Calculated properties

- LaYPt4Ga4 [P4mm], +2% biaxial strain in the (001) plane: GGA-PBE (remark: doubtful) density of states at the Fermi level 0.668 states/eV per atom
- InGaBi2 [R3m]: RPBE density of states at the Fermi level 0.099 states/eV per atom
- Ti2Se2STe [P3m1]: r2SCAN+rVV10 density of states at the Fermi level 0.465 states/eV per atom
- WNbS2Te2 [P3m1], on the lattice of WVS2Te2: r2SCAN+rVV10 density of states at the Fermi level 0.873 states/eV per atom